Calculated properties

a (11-20)-oriented ordered In0.5Ga0.5P surface [P3m1] (8.0 Å film) was studied in DFT-PBEsol, where its ionization energy equals 5.4 eV. The (100) surface of HfSnO4 [C2/m] (10.5 Å film) was studied in DFT-r2SCAN, where its calculated band gap equals 2.4 eV. Within DFT (LDA), MgCdZn4O6 (magnesium cadmium zinc oxide) [P3] is found to have a hole mass (harmonic mean over directions) of 0.497 m_e. The (001) facet of Zr3VO8 (zirconium vanadium oxide) [Immm] (10.2 Å film) was studied in DFT-PBE (remark: doubtful), where its largest spin moment on one atom equals 1.270 μB.